rev-vdW-DF2//r2SCAN+rVV10 gives the reaction 1/2 H2(g) → H(surface) on 11.2 H/nm² adsorbed on the initially bare 4H-SiC (112̄0) surface (surface unit cell of 1.07 nm²) (remark: r2SCAN+rVV10 missed its lab check on metals) a mean energy change of the reaction on going from zero to this coverage of -1.21 eV and an average reaction energy from 7.5 per nm² to this coverage of -1.22 eV.